Simulation summary

| Compound | Symmetry | System | Theory | Remark | Result |
|---|---|---|---|---|---|
| tin dioxide | Pbcn | at a temperature of 600 K | r²SCAN | - | phonon frequency below which 50% of the heat is carried 74 1/cm; phonon frequency below which 90% of the heat is carried 192 1/cm |
| lead orthosilicate | P-1 | p-type conduction | r2SCAN with spin–orbit coupling | - | max. power factor/τ (T = 300 K) 6.5 ×10¹⁰ W/(m K² s); max. power factor/τ (T = 600 K) 11 ×10¹⁰ W/(m K² s); max. power factor/τ (T = 900 K) 12 ×10¹⁰ W/(m K² s) |
| Hf3O3N2 | Cm | holes | HSE06 with spin–orbit coupling | - | thermoelectric power at 900 K and a carrier density of 1e+18 cm⁻³ 789 uV/K; thermoelectric power at 900 K and a carrier density of 1e+19 cm⁻³ 591 uV/K; thermoelectric power at 900 K and a carrier density of 1e+20 cm⁻³ 393 uV/K; thermoelectric power at 900 K and a carrier density of 1e+21 cm⁻³ 201 uV/K |
| Cd2V2O7 | C2/m | - | r²SCAN | - | specific heat at constant volume at 298 K 0.475 J/(g K) |
| SrErCuS3 | Cmcm | - | r²SCAN | has imaginary modes | lowest phonon frequency ω_min (imaginary shown as negative) -19 1/cm; highest phonon frequency ω_max 310 1/cm |
| BiCu2O2(AsO4) | Pnma | at 300 K | r²SCAN | - | κ_ph ∥ a 2.1 W m⁻¹ K⁻¹; lattice thermal conductivity along the b axis 4.7 W m⁻¹ K⁻¹; lattice thermal conductivity κ_l in the c direction 1.8 W m⁻¹ K⁻¹ |
| CaTi2SnO6 | Amm2 | - | r2SCAN with spin–orbit coupling | - | Seebeck coefficient S (undoped, DOS scattering, 900 K) 389 uV/K |
| CaZn2Sb2 | P-3m1 | - | r2SCAN with spin–orbit coupling | The undoped crystal's own electrons and holes change the coefficient by 10 μV/K or more up to 10¹⁹ per cm³ at 300 K, up to 10¹⁹ at 600 K and up to 10²⁰ at 900 K, and the second set's often at heavier doping and lower temperature too. Those values, of which some even have their sign reversed, hang on the overlap, and on giving electrons and holes the same relaxation time. r2SCAN can close a real gap. HSE06 gives these bands a gap of 0.27 eV | intrinsic σ/τ along the a axis at 300 K 1.9 ×10¹⁸ per Ω m s; intrinsic σ/τ along the a axis at 600 K 5.1 ×10¹⁸ per Ω m s; intrinsic σ/τ along the a axis at 900 K 9.7 ×10¹⁸ per Ω m s; undoped electrical conductivity over relaxation time along the c axis at 300 K 0.45 ×10¹⁸ per Ω m s; undoped electrical conductivity over relaxation time along the c axis at 600 K 1.6 ×10¹⁸ per Ω m s; undoped electrical conductivity over relaxation time along the c axis at 900 K 3.5 ×10¹⁸ per Ω m s |
| Sr2Bi2Se5 | P-3m1 | - | r2SCAN+rVV10 | - | vibrational free energy at 50 K 19 meV atom⁻¹; vibrational free energy at 100 K 13 meV atom⁻¹; vibrational free energy at 200 K -15 meV atom⁻¹; vibrational free energy at 298 K -54 meV atom⁻¹; vibrational free energy at 600 K -220 meV atom⁻¹; vibrational free energy at 1000 K -499 meV atom⁻¹ |
| Ba5Bi2O10 | Cc | - | r²SCAN | - | P_s 9.1 μC/cm2; switching energy barrier ΔE (upper limit) 21.1 meV atom⁻¹; polar double-well depth (upper bound) 21.1 meV atom⁻¹; upper limit on the intrinsic ferroelectric switching field E_sw 30.9 MV/cm; E_nonpolar − E_polar 21.1 meV atom⁻¹ |
| platinum(II) sulfide | P42/m | - | r²SCAN | - | dE_g/dT due to thermal expansion at 300 K -0.03 meV/K; implicit (lattice dilation) part of the zero-point bandgap correction -6 meV; lattice-expansion term of the band-gap renormalisation at 300 K -12 meV |
| orthorhombic yttrium tungstate | Pbcn | - | r²SCAN | - | yttrium phonon band centre 190 1/cm; tungsten phonon band centre 202 1/cm; oxygen phonon band centre 436 1/cm |
| Ag2CuAsS4 | I-4 | p-type conduction | r2SCAN with spin–orbit coupling | The undoped crystal's own electrons and holes change the coefficient by 10 μV/K or more up to 10¹⁸ per cm³ at 600 K and up to 10¹⁹ at 900 K, and the second set's often at heavier doping and lower temperature too. Those values, of which some even have their sign reversed, hang on the gap, and on giving electrons and holes the same relaxation time. r2SCAN usually makes a gap too narrow. HSE06 gives these bands a gap of 1.34 eV | max. power factor/τ (T = 300 K) 25 ×10¹⁰ W/(m K² s); max. power factor/τ (T = 600 K) 55 ×10¹⁰ W/(m K² s); max. power factor/τ (T = 900 K) 67 ×10¹⁰ W/(m K² s) |
| BaTiSi3O9 | P-6c2 | - | r²SCAN | without LO-TO splitting | highest phonon wavenumber at q = 0 (without LO–TO splitting) 1135 1/cm |
| ZnMnCr4S8 | F-43m | at a temperature of 600 K | r²SCAN | - | force from third-order IFCs as % of that from second-order IFCs at classical thermal displacements 23; 100 × τ_4ph⁻¹/τ_total⁻¹ for heat-carrying modes 9; percent of lattice heat conduction due to interband phonon tunneling 4 |
| MgZnMnO4 | Imma | at 600 K | r2SCAN+U | - | phonon frequency below which 50% of the heat is carried 81 1/cm; phonon frequency below which 90% of the heat is carried 280 1/cm |